DFT results

At the r2SCAN level, InGaTeSe (Ima2) (remark: doubtful: the cell and its end members may not have kept one structure) shows an alloy formation enthalpy from the I4/mcm parent compounds InGaSe₂ and InGaTe₂ of 10.54 meV/atom.